Q: What does DD-PBE0 on HSE06 geometries give for the V_{O}–Nb_{Hf} center in monoclinic hafnium dioxide (P2₁/c) (charge -3, spin 1, on the O site with 3 Hf at a mean 2.08 Å, about C1 symmetry, nucleus: Nb with 4 O at 2.10 to 2.24 Å and 1 Hf at 2.78 Å, part of the defect and with the most spin) (remark: not checked against measurements; the ground state is unsure)?
A: The ⁹³Nb quadrupolar coupling constant (CQ) is -78.5 MHz.